Computed values

When Ge_B (site 2 of 2) in Al2BAs3 [P3m1, no. 156] (site fraction 1/6) is calculated with DFT-PBE (remark: doubtful: it includes the strain energy of another functional's geometry), the ΔE_sub is -1.25 eV.

We ran DFT-r2SCAN on Cd_Na (site 2 of 3) in Na2TaO3 [C2/m, no. 12] (site fraction 1/12) and found that its ΔE_sub is 3.90 eV.

When P substituting for Si (site 1 of 5) in CSi9 [I-4m2] (1 in 45) is calculated with DFT-PBEsol (remark: doubtful: it includes the strain energy of another functional's geometry), the ΔE_sub is -0.04 eV.

When Zn_Pd (9-fold site) in YPdAl [P31m, no. 157] (site fraction 1/9) is calculated with DFT-r2SCAN (remark: doubtful: it includes the strain energy of another functional's geometry), the ΔE_sub is 1.06 eV.

We ran DFT (LDA) on P_Ge in ordered Sn0.875Ge0.125 [P-43m, no. 215] (site fraction 1/4) and found that its ΔE_sub is 0.51 eV.

When P_As (site 1 of 2) in Pd2As [P31m, no. 157] (site fraction 1/9) is calculated with DFT-PBEsol, the ΔE_sub is -0.21 eV.

When Cu_Pd in palladium (site fraction 1/27) is calculated with DFT-PBEsol, the ΔE_sub is -0.29 eV.

We ran MS2 on Mo_Nb in HfTaNbC3 [I4mm, no. 107] (site fraction 1/5) (remark: doubtful: it includes the strain energy of another functional's geometry) and found that its ΔE_sub is 1.41 eV.